Simulation summary

SrBi2O6 (space group P-31m), +1% uniaxial strain along [11-20] by GGA-PBEsol => absorption edge at α = 10 μm⁻¹ 2.429 eV, reflectivity R(λ = 589 nm) 20.12 %, n at 589 nm 2.590, extinction coefficient at 589 nm 0.284, n at 193 nm 2.369, extinction coefficient at 193 nm 0.676
Cr<sub>3</sub>NbZr<sub>2</sub>N<sub>6</sub> (space group P3m1) by PET-OMat-S (machine-learned potential) => bulk modulus B 209 GPa